{"compound": "hexagonal BaSrZr2As4", "space_group": "P-6m2, #187", "system": "superlattice with a 1 + 1 repeat", "method": "HSE06 hybrid DFT", "remark": "doubtful: it includes the strain energy of another functional's geometry", "formation energy from the elements [eV/atom]": -1.3}
{"compound": "orthorhombic CdHgSn2Se2", "space_group": "Pccm, #49", "system": "superlattice with a 1 + 1 repeat", "method": "PET-OMat-S (machine-learned potential)", "formation energy from the elements [eV/atom]": -0.3}